{"compound": "copper niobate", "system": "(100) slab, with a thickness of about 11 Å, orientation given in the ordered crystal's own axes", "method": "PBEsol+DMFT", "remark": "not the ground state", "largest screened d-shell local moment in the paramagnetic phase [μ_B]": 0.823, "largest instantaneous d-shell magnetic moment [μ_B]": 0.932}
{"compound": "copper(II) tantalate", "space_group": "P-1", "system": "(001) surface plane, 17.8 Å thick film", "method": "PBEsol+DMFT", "remark": "not the ground state", "largest screened d-shell local moment in the paramagnetic phase [μ_B]": 0.886, "largest instantaneous d-shell magnetic moment [μ_B]": 0.957}
{"compound": "Sc₂VPt₉", "space_group": "P4/mmm", "method": "PBEsol+DMFT", "largest screened d-shell local moment in the paramagnetic phase [μ_B]": 0.720, "largest instantaneous d-shell magnetic moment [μ_B]": 1.988}
{"compound": "L21 CrRu₂Sn", "method": "PBEsol+DMFT", "remark": "not the ground state", "largest screened d-shell local moment in the paramagnetic phase [μ_B]": 2.691, "largest instantaneous d-shell magnetic moment [μ_B]": 3.075}
{"compound": "NiCr₂Te₄", "space_group": "I4₁/amd", "method": "PBEsol+DMFT", "largest screened d-shell local moment in the paramagnetic phase [μ_B]": 3.194, "largest instantaneous d-shell magnetic moment [μ_B]": 3.440}
{"compound": "CoPt", "space_group": "P4/nmm", "system": "(101) surface plane, 10.0 Å thick film", "method": "PBEsol+DMFT", "largest screened d-shell local moment in the paramagnetic phase [μ_B]": 1.625, "largest instantaneous d-shell magnetic moment [μ_B]": 1.911, "QP mass enhancement": 3.333}
{"compound": "CrMn₂Co", "space_group": "Fm-3m", "system": "Zn(Co) center, substituted fraction x = 1/8", "method": "PBEsol+DMFT", "largest screened d-shell local moment in the paramagnetic phase [μ_B]": 3.107, "largest instantaneous d-shell magnetic moment [μ_B]": 3.397}
{"compound": "α-iron disilicide", "method": "PBEsol+DMFT", "largest screened d-shell local moment in the paramagnetic phase [μ_B]": 0.202, "largest instantaneous d-shell magnetic moment [μ_B]": 1.573}
{"compound": "Na₂CoSe₂", "space_group": "Ibam", "system": "Se(Co)⁰ center, supercell of 30 atoms", "method": "PBEsol+DMFT", "remark": "not the ground state", "largest screened d-shell local moment in the paramagnetic phase [μ_B]": 1.758, "largest instantaneous d-shell magnetic moment [μ_B]": 2.035}
{"compound": "HfCoNiGa", "space_group": "F-43m", "system": "(110) surface plane, 4.2 Å thick film", "method": "PBEsol+DMFT", "largest screened d-shell local moment in the paramagnetic phase [μ_B]": 0.273, "largest instantaneous d-shell magnetic moment [μ_B]": 1.454, "QP mass enhancement": 1.327}
{"compound": "CoNi₇Si₂Ge₂", "space_group": "Pm", "method": "PBEsol+DMFT", "largest screened d-shell local moment in the paramagnetic phase [μ_B]": 0.159, "largest instantaneous d-shell magnetic moment [μ_B]": 1.392}
{"compound": "MnCo2Sn", "space_group": "Fm-3m", "method": "PBEsol+DMFT", "largest screened d-shell local moment in the paramagnetic phase [μ_B]": 3.559, "largest instantaneous d-shell magnetic moment [μ_B]": 3.708}
{"compound": "TiCo₄Al₅", "space_group": "P4/mmm", "system": "Ga(Co) center (site 2 of 2), substituted fraction x = 1/16", "method": "PBEsol+DMFT", "largest screened d-shell local moment in the paramagnetic phase [μ_B]": 0.320, "largest instantaneous d-shell magnetic moment [μ_B]": 1.663}
{"compound": "CoFe₃PtNi₃", "space_group": "Cm", "method": "PBEsol+DMFT", "largest screened d-shell local moment in the paramagnetic phase [μ_B]": 2.215, "largest instantaneous d-shell magnetic moment [μ_B]": 2.586}
{"compound": "Cu₂CdGeTe₄", "space_group": "I-42m", "system": "Co(Cu) center, substituted fraction x = 1/8", "method": "PBEsol+DMFT", "largest screened d-shell local moment in the paramagnetic phase [μ_B]": 1.913, "largest instantaneous d-shell magnetic moment [μ_B]": 1.992}
{"compound": "Fe₂CoGe", "space_group": "F-43m", "method": "PBEsol+DMFT", "largest screened d-shell local moment in the paramagnetic phase [μ_B]": 2.457, "largest instantaneous d-shell magnetic moment [μ_B]": 2.682}